DFT results

## C16H10F10KNO (space group P-1)
r2SCAN+rVV10 results
formation energy: -0.62 eV per atom

## Ti2MnSi2 (space group P4/mbm)
DFT-r2SCAN results
formation energy: -0.69 eV per atom

## monoclinic Cl3Ir2La6Ru (space group C2/m)
r2SCAN+rVV10 results
formation energy: -1.41 eV per atom

## tetragonal AlAu2Mg (space group P4/mmm)
DFT-r2SCAN results
formation energy: -0.47 eV per atom

## orthorhombic N6Pa3Si (space group Cmc21)
DFT-r2SCAN results
formation energy: -1.74 eV per atom

## orthorhombic Al5CrRu6 (space group Cmmm)
DFT-r2SCAN results
formation energy: -0.60 eV per atom

## trigonal Na2O3S (space group P-3)
DFT-r2SCAN results
formation energy: -1.81 eV per atom
experiment: formation enthalpy = -1090 kJ/mol (trigonal, 298 K)

## monoclinic CoF4Sr (space group P21)
r2SCAN+U results
formation energy: -3.28 eV per atom

## tetragonal HgLiO4V (space group P-421m)
r2SCAN+rVV10 results
formation energy: -1.95 eV per atom

## triclinic F6GeSn2 (space group P-1)
DFT-r2SCAN results
formation energy: -2.33 eV per atom

## Ca2Fe(PO4)2·2H2O (space group P-1)
r2SCAN+U results
formation energy: -2.33 eV per atom

## monoclinic Au2Pd5Zn2 (space group C2/m)
DFT-r2SCAN results
formation energy: -0.31 eV per atom

## orthorhombic Ba2CaInTe5 (space group Cmc21)
r2SCAN+rVV10 results
formation energy: -1.43 eV per atom

## rhombohedral B3Ba3GdO9 (space group R-3)
DFT-r2SCAN results
formation energy: -3.13 eV per atom

## monoclinic Ag4Br2Cl2F (space group C2/m)
r2SCAN+rVV10 results
formation energy: -0.67 eV per atom

## monoclinic BaInPt2Sn (space group P21/m)
DFT-r2SCAN results
formation energy: -0.85 eV per atom

## triclinic LaO24P6Ti4 (space group P1)
r2SCAN+U results
formation energy: -2.93 eV per atom

## monoclinic Ag4Au3Zn (space group C2/m)
DFT-r2SCAN results
formation energy: -0.06 eV per atom

## orthorhombic Bi2HgSr2 (space group Cmc21)
r2SCAN+rVV10 results
formation energy: -0.84 eV per atom

## cubic AlCo2Cr (space group Fm-3m)
DFT-r2SCAN results
formation energy: -0.20 eV per atom

## triclinic KMnMo2O8 (space group P-1)
r2SCAN+U results
formation energy: -2.04 eV per atom

## tetragonal AlGa2Mg2 (space group P4/mbm)
DFT-r2SCAN results
formation energy: -0.10 eV per atom

## LaAs3S6 (space group P21/m)
r2SCAN+rVV10 results
formation energy: -0.70 eV per atom

## HfNbNi6 (space group P-6m2)
DFT-r2SCAN results
formation energy: -0.37 eV per atom